First-principles data

Within r2SCAN+rVV10//rev-vdW-DF2, the reaction AlCl3* → AlCl2* + Cl* on Al-terminated θ-CuAl2(001) precovered with 6.8 I per nm² (1.46 nm² cell) (remark: the same calculation in rev-vdW-DF2 missed its lab check on clean surfaces' barriers; the saddle has no imaginary mode on a rigid slab; the surface itself rearranges; the layer rearranges into a higher form than its reference, and a lower one may exist; any barrier to entering the layer is left out) is found to have an energy of the transition state relative to the gas-phase reactant of 0.34 eV.

Within optB88-vdW//rev-vdW-DF2, Co(CH2CHCH2)(CO)3(ads) → Co(CO)3(ads) + CH2CHCH2(ads) on CoSi2(111) (Si termination, Co precoverage 6.1 nm⁻²) (A = 1.49 nm²) (remark: the same calculation in rev-vdW-DF2 missed its lab check on clean surfaces' barriers; the barrier may be far too high, as the path may not begin at the reactant's lowest pose; a lower path, on which other bonds change too, may exist; only an estimate, as no saddle converged) is found to have an energy of the transition state relative to the gas-phase reactant of -1.71 eV.

Within optB88-vdW//rev-vdW-DF2, the splitting of surface-bound HI into hydrogen and iodine adatoms on the (110) face of molybdenum already carrying 1.7 C6H6 per square nanometer (A = 1.75 nm²) (remark: the same calculation in rev-vdW-DF2 missed its lab check on clean surfaces' barriers; any barrier to entering the layer is left out) is found to have an energy of the transition state relative to the gas-phase reactant of -0.87 eV.

the reaction AlH3(N(CH3)3)* → AlH3* + N(CH3)3* on Al-terminated RuAl(100) precovered with 13.0 F per nm² (A = 1.07 nm²) was studied in rev-vdW-DF2 (remark: this method missed its lab check on clean surfaces' barriers; the surface itself rearranges; the layer rearranges into a higher form than its reference, and a lower one may exist; only an estimate, as no saddle converged), where its energy of the transition state relative to the gas-phase reactant equals -0.67 eV and its energy of the transition state less that on the clean surface, both relative to the gas equals 0.68 eV.